Task: estimate the PBE result for lithium zinc titanium oxide (Li2ZnTiO4) (No. 187).
Answer: V/N 10.8 Å^3/atom

Task: estimate the LDA result for LaSn2Pb intermetallic (No. 123).
Answer: V/N 26.8 Å^3/atom